DFT results

Formula & Symmetry & Case & Method & Energy of substitution [eV] \\
\hline
cubic ScBa₂AsO₆ & Fm3̄m, no. 225 & nitrogen replacing oxygen (NO), site fraction 1/24 & r2SCAN+rVV10 & 5.32 \\
hexagonal Ni₄LaB & P6/mmm, no. 191 & gallium replacing boron (GaB), site fraction 1/6 & DFT (PBEsol) & 1.18 \\